At the DFT (r2SCAN) level, Nb5Ta6Au3CaO30 [No. 146] shows a volumetric mass density of 7.92 g/cm3, an energy above the convex hull of competing phases of 50 meV atom⁻¹ and a cohesive energy of 6.65 eV per atom.
According to r²SCAN+D4, YbHo2N2 [No. 164] has a volumetric mass density of 9.90 g/cm3 and an energy above the convex hull of competing phases of 139 meV atom⁻¹.
According to DFT (r2SCAN), V4Al2O13 [No. 12] has a volumetric mass density of 3.61 g/cm3, an energy above the convex hull of competing phases of 20 meV atom⁻¹ and a cohesive energy of 6.00 eV per atom.
According to DFT-PBEsol, V2Zr3Si3C [No. 193] has a volumetric mass density of 5.97 g/cm3, an energy above the convex hull of competing phases of 6 meV atom⁻¹ and a N(E_F) of 0.26 per eV per atom.
According to r²SCAN+U, AgAuV2O6 [Cmcm] has a volumetric mass density of 5.12 g/cm3 and an energy above the convex hull of competing phases of 37 meV atom⁻¹.
According to DFT (r2SCAN), GaZn4Rh4V [No. 38] has a volumetric mass density of 9.78 g/cm3, an energy above the convex hull of competing phases of 81 meV atom⁻¹, a cohesive energy of 3.97 eV per atom and a N(E_F) of 0.49 per eV per atom.
At the r²SCAN+rVV10 level, BeLi2SiO4 [No. 121] shows a volumetric mass density of 2.80 g/cm3 and a cohesive energy of 5.70 eV per atom. As measured, BeLi2SiO4 (liberite, Pc) has a density of 2.69 g/cm³ (from X-ray cell).
According to DFT (r2SCAN), Pt2FeV [No. 123] has a volumetric mass density of 14.79 g/cm3, an energy above the convex hull of competing phases of 59 meV atom⁻¹, a cohesive energy of 5.67 eV per atom and a N(E_F) of 0.56 per eV per atom.